First-principles data

| crystal | symmetry | system | method | margin from the conduction edge up to the lowest empty d level by G0W0 from r2SCAN+U [eV] |
|---|---|---|---|---|
| FeMoO4 | P2/c | start: r²SCAN+U | spin-polarised G0W0 from r²SCAN+U | 0.00 |